{"formula": "tetragonal SrAg2GeSi", "sg": "I4mm", "xc": "MS-PBEl", "DOS near EF (about ±0.2 eV) [states/eV per atom]": 0.287}
{"formula": "tetragonal YPd5Te", "sg": "P4/mmm", "xc": "LDA", "ΔEf [eV per atom]": -0.6}
{"formula": "monoclinic Hg2Ag3", "sg": "C2/m", "case": "in the Au2Ag3 lattice", "xc": "PBEsol", "calculated energy gap [eV]": 0.0}
{"formula": "tetragonal TiPtAuCu", "sg": "I-4m2", "xc": "EAM (force field)", "minimum optical phonon frequency ω_min at the Γ point (imaginary modes negative) [cm-1]": 96.46}
{"formula": "trigonal B4N2PAs", "sg": "P3m1", "xc": "r2SCAN", "remark": "without LO-TO splitting", "ω_max(Γ) [cm-1]": 1041}
{"formula": "monoclinic Zn3PI3", "sg": "Pm", "case": "-3.6% axial strain in the [100] direction", "xc": "r2SCAN", "calculated energy gap [eV]": 2.5}
{"formula": "BSiPN4", "sg": "R3", "case": "+1.5% biaxial strain in the (10-10) plane", "xc": "sX-LDA", "calculated energy gap [eV]": 5.2}
{"formula": "La4NiIn3", "sg": "Pmm2", "xc": "PBEsol", "minimum optical phonon frequency ω_min at the Γ point (imaginary modes negative) [cm-1]": -28.22}
{"formula": "tetragonal Nb3IrPd2", "sg": "P4/mmm", "xc": "PET-OMat-S (machine-learned potential)", "mean atomic volume [Å³ per atom]": 16}
{"formula": "trigonal KPS2", "sg": "P-3m1", "xc": "PBEsol", "n at 193 nm": 0.708, "extinction coefficient κ (λ = 193 nm)": 1.685, "directionally averaged long-wavelength refractive index": 3.493}
{"formula": "SnPbSi", "sg": "P-3m1", "xc": "MACE-MPA-0 (machine-learned potential)", "ΔEf [eV per atom]": 0.3}
{"formula": "monoclinic MoPdSe4", "sg": "P2_1/c", "xc": "AM05", "DOS near EF (about ±0.4 eV) [states/eV per atom]": 0.569}
{"formula": "B2 NiAl", "case": "+1.5% [110]/[001] shear strain", "xc": "HSE06", "minimum optical phonon frequency ω_min at the Γ point (imaginary modes negative) [cm-1]": 281.7}
{"formula": "monoclinic Ga2InNAs2", "sg": "Cm", "xc": "HSE06", "DOS near EF (about ±0.4 eV) [states/eV per atom]": 0.033}
{"formula": "monoclinic ZrPt2S3Se3", "sg": "Cm", "xc": "HSE06+D3(BJ)", "calculated minimum direct band gap [eV]": 1.278, "orientationally averaged effective hole mass (harmonic average) [m_e]": 0.523}
{"formula": "chalcopyrite AgInS2", "sg": "I-42d", "case": "+1% uniaxial strain along [100]", "xc": "HSE06", "minimum optical phonon frequency ω_min at the Γ point (imaginary modes negative) [cm-1]": 38.55}